{"formula": "Mg3Ca3Te2O12", "sg": "Ia-3d, #230", "xc": "hybrid DFT (HSE06)", "scattering efficiency of the strongest Raman line above 50 cm⁻¹ in HSE06 [10⁻⁹ per cm and steradian]": 77.0, "scattering efficiency of all the Raman lines above 50 cm⁻¹, longitudinal ones aside, in HSE06 [10⁻⁹ per cm and steradian]": 222.3, "share of the strongest Raman line in the spectrum's area, in HSE06 [%]": 35, "highest vibration at Γ, without the longitudinal shift, in HSE06 [cm⁻¹]": 818}